Computed values

Cd3Zn3Se2Te4 (#156), Mn-for-Zn substitution (site 2 of 3), sublattice concentration 1/9 / DD-PBE0 / theoretical largest energy gap near the Fermi level: 1.009 eV / theoretical energy separation between the highest filled and lowest empty states: 1.009 eV / total spin moment per cell: 5 μB / maximum spin magnetic moment on a single atom: 4.495 μB